Simulation summary

Ba4CuO5 (Cmcm) by r2SCAN+rVV10 => mean atomic volume 19 Å3/atom
TaIr3 (P63/mmc) by PBE => modulus of elasticity in shear 191.3 GPa, Young's modulus 480 GPa
ZrCuGe$_2$ (P4/nmm, No. 129) by r2SCAN => bulk modulus K 126 GPa
FeNiPt2 (I4/mmm) by r2SCAN => ΔH$_f$ -0.3 eV atom⁻¹
Co8PdPt (P4/m) by r2SCAN => mean atomic volume 12 Å3/atom
Sr$_2$CoO$_3$ (C2/m, No. 12) by r2SCAN+U => mean atomic volume 15 Å3/atom
La$_2$PI$_2$ (P$\bar{3}$m1, No. 164) by r2SCAN+rVV10 => E$_{exf}$ 13.3 meV/Å^2
potassium triniobate (KNb$_3$O$_8$) (Pmmn, No. 59) by r2SCAN+rVV10 => net magnetic moment μ 0.0 Bohr magnetons per atom
NbVB$_4$ (P6/mmm, No. 191) by r2SCAN => bulk modulus K 295 GPa
Li$_2$Cr$_2$Si$_2$O$_{11}$ (P1, No. 1), compare: mixture by LDA against the same mixture => LDA energy relative to the mixture of competing phases 16 meV atom⁻¹
Hf2Re (P63/mmc) by PBE => mean atomic volume 19 Å3/atom
lithium borocarbide (LiBC) (F$\bar{4}$3m, No. 216) by PBE => computed smallest valence-to-conduction band separation at the same k-point 3.87 eV